Simulation summary

Task: estimate the r2SCAN+rVV10 result for Ni11Ge2Se4 (P4mm).
Answer: calculated Eg 0.0 eV

Task: estimate the HSE06 result for HgCd3Se4 (Pmn21).
Answer: calculated Eg 1.1 eV

Task: estimate the HSE06 result for Sb2Si3O9 (P63/m).
Answer: calculated Eg 5.7 eV

Task: estimate the r2SCAN0 result for Ba8O24TaZr7 (Pm-3m).
Answer: calculated Eg 0.0 eV